Simulation summary

Crystal; Theory; λe-ph; Relative contribution of the three lowest phonon branches to λ [%]; Tc [K]; Tc (anisotropic) [K]; Renormalized Sommerfeld coefficient γ0(1 + λep) [mJ/(K² mol of formula units)]; Spin-summed Fermi-level DOS [per eV per atom]
fluorite-type PtSn2; r2SCAN; 0.34; 66; 0.00; 0.00; 2.9; 0.30